r2SCAN with semicore states gives an O atom (bonded to 1 In and 2 Ga at 1.83 to 2.14 Å) (the higher in coupling of 2 such) in amorphous In-Ga oxide (In:Ga = 1:2) (defect-free, quenched sample 8) (remark: such values missed their lab check; a learned potential made the glass) a C_Q(¹⁷O) of 5.84 MHz.
DFT (PBEsol) predicts that Zr substituting for Co at the coincidence interface of Si-terminated CoSi2(111) with Ta-terminated WC-type TaN(0001) (one solute atom per 0.86 nm², matched at 7:12 surface cells, rotated by 10.9°, TaN strained by -2.2% and -2.2%) (remark: the same calculation in r2SCAN missed its lab check; an idealized interface, with no sites tried inside the TaN; the conductor would break within itself first) has a Rice-Wang strengthening energy per solute atom (positive = strengthening, negative = embrittling), solute remaining on the TaN surface of 1.39 eV.
DFT-LDA gives non-centrosymmetric orthorhombic Pca21 HfO2 with S on 3.12% of the anion positions (stress: 0, cell: Hf32O62S2, polarization reversal path: lowest found without constraints, formula units switched: 32) (remark: not checked against measurements; the saddle is unconfirmed) a polarization switching barrier of 39.0 meV per formula unit.
LAK on r2SCAN geometries gives an In atom (bonded to 6 O; 3.74 Å from the defect) at interstitial H (charge -1; as H on metal; nearest metals In at 1.9 Å, In at 2.2 Å, Ga at 2.9 Å, Zn at 2.9 Å and In at 3.1 Å) in amorphous In-Ga-Zn-O (In:Ga:Zn = 10:1:1) (remark: such values missed their lab check, which had only other elements; a learned potential made the glass; usually not the lowest form at this charge) a nuclear quadrupole interaction constant C_Q(¹¹⁵In) of -201 MHz.
r2SCAN+rVV10 gives C2H4* on bixbyite Y2O3(111) fluorinated with 3.1 bridging F per nm² (molecularly adsorbed at 0.52 per nm²) a shortest interfacial C-Y bond, adsorbate C to substrate Y of 3.05 Å, a largest adsorption-induced change in C-C bond length of 0.006 Å and a largest C-H bond length change upon adsorption of 0.005 Å.
HSE06 ΔSCF on r2SCAN+rVV10 geometries gives a surface In atom (bonded to 3 P, and to S of the adsorbate; 0.2 Å below the adsorbate-free surface's top heavy atom) beside the adsorbed product of the step H2S → SH* + H* (H2S dissociates at a bond to H) on bare, unpassivated (110) InP (surface coverage 0.68 nm⁻²) (remark: its lab check passed, but had no case like this; its calibration, in a metal, may not carry over; the product may have lower forms) a BE(In 3d5/2) relative to E_vac of the surface prior to adsorption (single-line experimental calibration) of 449.04 eV.
r2SCAN+rVV10 predicts that the reaction In-O + H2S → In-SH + H-O of one molecule with one In-O bond in amorphous InGaZnO4 (at one 2.23 Å bond picked for a low transition state, with the attacked In bonded to 6 O, and the leaving O to 1 Ga, 2 Zn and 1 In at angles of 95°, 123° and 126° to the bond, in the product) (remark: a learned potential made the glass; other bonds change too; the molecule falls apart with no barrier) has a d(In–O) between the attacked and leaving atoms of 3.78 Å, a distance between the attacked In and the S of the molecule of 2.52 Å, a S(molecule)–H(transferred) distance of 2.84 Å and a distance between the leaving O and the transferred H of 0.98 Å.
PBEsol on r2SCAN geometries gives niobium in place of an tantalum atom in amorphous Ta50N32O18 (site-averaged) (remark: not checked against measurements; a learned potential made the glass) an E_f of the substitutional defect relative to bulk Nb and bulk Ta of -0.12 eV.
r2SCAN+rVV10 gives SiH(NMe2)3 adsorbed on bare β-Si3N4(0001) (coverage 0.67 per nm², reacted: split into SiC6H18N3 (on N and Si) and H (on N), 1 C-H bond opened) (remark: not checked against measurements; the surface is metastable, as it has a lower form; other products may be lower) a reactive adsorption energy relative to the gas-phase molecule (negative = exothermic) of -6.42 eV.
harmonic transition-state theory on optB88-vdW//rev-vdW-DF2 gives the reaction CH3CH(CH2)NCCH3* → CH3C(CH2)NCCH3* + H* on Co/Si-terminated CoSi2(110) (remark: the same calculation in rev-vdW-DF2 missed its lab check on barriers) a log10 k_fwd (s⁻¹) at 200 °C of 3.7, a log10 k_fwd (s⁻¹) at 300 °C of 5.3 and a log10 k_fwd (s⁻¹) at 400 °C of 6.3.
r2SCAN meta-GGA gives an In atom (bonded to 6 O; 3.62 Å from the defect) at an O vacancy holding one H (charge -1; as H on metal; the missing O was bonded to 4 In; nearest metals In at 2.1 Å, In at 2.1 Å, In at 2.5 Å, In at 2.6 Å and In at 2.8 Å) in amorphous In-Ga-Zn oxide (In:Ga:Zn = 3:1:1) (remark: such values missed their lab check, which had only other elements; a learned potential made the glass; it may ionize in a larger cell; metals trap two of the electrons, and in HSE06 such forms are almost never as stable as charge +1) a nuclear quadrupole interaction constant C_Q(¹¹⁵In) of -143 MHz and an asymmetry parameter η of the electric field gradient tensor of 0.38.
ωB97M-V/SMD//B3LYP-D4 predicts that the aqueous cleavage of the Si-N bond of Si(CH3)(OH)2-NHSiH3 (a cluster model of SiCN) by F⁻ with NH4⁺ (3 further explicit waters, etchant at 1 mol/L, its parts already together, associative path) (remark: this method missed its lab check) has a Gibbs energy ΔG of the post-reactive complex relative to the reactants at infinite separation (25 °C) of -6.3 kJ/mol.
r2SCAN meta-GGA predicts that a Sr–Nb defect pair (Sr(Hf)–Nb(Hf)) in monoclinic HfO2 (ground-state configuration in each charge state) (remark: not checked against measurements) has a relaxation volume in charge state -1 with the Fermi level at the valence band maximum of 10.2 Å3, a relaxation volume ΔV_rel of the -1 charge state, Fermi energy at the conduction band edge of 9.3 Å3, a ∂E^f/∂ε_biax, (001) plane, tensile ε > 0, q = -1, EF = VBM of -234 meV/% and a dE^f/dε under [100] uniaxial tension, charge state -1, EF = EV of -107 meV/%.
optB88-vdW//rev-vdW-DF2 predicts that Al(CH3)3 on Al/Co-terminated CoAl(110) with 6.6 preadsorbed CH3 per nm² (in-plane cell area 0.91 nm²) (remark: the same calculation in rev-vdW-DF2 missed its lab check on clean surfaces; an adsorbed state may be short-lived; it may split as it lands; it binds differently on the clean surface) has an adsorption energy relative to that on the clean surface (positive = destabilized) of 0.53 eV.
r2SCAN meta-GGA gives Al_Si near the SiO2/Al0.25Ga0.75N heterointerface on the polar faces (5.7 Å into the amorphous SiO2 from interface 2, the N face, (000-1), of Al0.25Ga0.75N against SiO2, at a site bonded to 4 O, Fermi level at the VBM of Al0.25Ga0.75N, against fcc Al and Si) (remark: one site in one model; not checked against measurements) a defect formation energy in charge state +1 of 2.71 eV, a defect formation energy in charge state 0 of 2.16 eV and a defect formation energy in charge state -1 of 2.50 eV.
r2SCAN+rVV10 gives a 2-atom Co cluster on TiN(111), with a full layer of O in the places of the next N, and H on one O in three (lowest form found, unreacted with the surface) (remark: this method missed its lab check; rests on an intact structure that is metastable against reacting with the surface; an idealized termination) a −E_form per atom of the adsorbed cluster, relative to isolated adatoms (positive = stable) of 0.38 eV, an energy cost of splitting off one atom as an isolated adatom of 0.76 eV and a binding energy per atom relative to free atoms (positive = bound) of 2.16 eV.